Computed values

| crystal | system | functional | remark | length of the new H-N bond in the product [Å] | length of the new Mo-H bond in the product [Å] |
|---|---|---|---|---|---|
| hydroxylated monoclinic ZrO2(-111), with 4.5 bridging OH per nm², carrying the product of O-H* + Mo(NtBu)2(NMe2)2 → O-Mo(NtBu)2(NMe2)* + HNMe2 | reaction Mo(NtBu)2(NMe2)* + H2 → MoH(NtBu)(NHtBu)(NMe2)*, surface cell area 1.33 nm² | r2SCAN+rVV10 | - | 1.02 | 1.65 |
| β-Si3N4(0001) with 6.0 OH and 6.0 NH per nm², carrying the product of O-H* + Mo(NtBu)2(NMe2)2 → O-Mo(NtBu)2(NMe2)* + HNMe2 | reaction Mo(NtBu)2(NMe2)* + H2 → MoH(NtBu)(NHtBu)(NMe2)*, surface cell area 1.50 nm² | r2SCAN+rVV10 | the precursor's own reaction is doubtful; the slab has a lower form | 1.02 | 1.70 |